When the (11-20) surface of WMo2AlN4 [P3m1] (4.4 Å film) is calculated with r²SCAN+SOC, the work function is 3.77 eV. When a (010) slab of CN [Pnnm] (t<sub>film</sub> = 10.6 Å) is calculated with TASK (remark: doubtful), the work function is 3.94 eV. When the (10-10) surface of La2Cu3Si [P63/mmc] (14.3 Å film) is calculated with vdW-DF3-opt1, the work function is 2.78 eV. When a (101) slab of Ir<sub>3</sub>Zr<sub>2</sub>Mg [P4/mmm] (t<sub>film</sub> = 12.4 Å) is calculated with rMS-RPBEl, the work function is 3.42 eV. We ran r²SCAN on the (110) Cs2TaF2Br4 surface [C2/m] (6.1 Å thick film) and found that its work function is 3.42 eV. We ran PBEsol on the (110) surface of Pd5Ni [P4/mmm] (5.8 Å film) and found that its work function is 5.15 eV. We ran LDA on a (11-20) slab of AlZn<sub>2</sub>PtY<sub>4</sub> [R-3m] (t<sub>film</sub> = 12.4 Å) and found that its work function is 3.09 eV. We ran r²SCAN on a (100) slab of Mn<sub>2</sub>BaPAs [I4mm] (t<sub>film</sub> = 7.6 Å) (remark: doubtful) and found that its work function is 3.44 eV.